Computed values

formula  symmetry  theory  energy relative to the composition-weighted average of YSb and YAs in their Fm$\bar{3}$m forms [meV/atom]
ordered YSb$_{0.75}$As$_{0.25}$  Pm$\bar{3}$m  vdW-DF-C09  39.84
Y2SbAs  P4/mmm  LAK  65.27